Crystal, Symmetry, Case, Method, Remark, Common logarithm of the equilibrium F-to-host atom ratio in solid solution at 100 °C, Common logarithm of the equilibrium F-to-host atom ratio in solid solution at 400 °C, Common logarithm of the equilibrium F-to-host atom ratio in solid solution at 800 °C
TiTaN2, I41/amd, "interstitial F, under 1 bar each of HF and H2, if no compound forms", r²SCAN, "not checked against measurements; the real crystal is probably full of vacancies, unlike this ideal one", -56.9, -33.5, -22.6
NbN (niobium nitride), "P6̄m2, no. 187", "F in an interstitial position, at 1 bar F₂, assuming no compound formation", r²SCAN, not checked against measurements, -11.5, -8.6, -7.3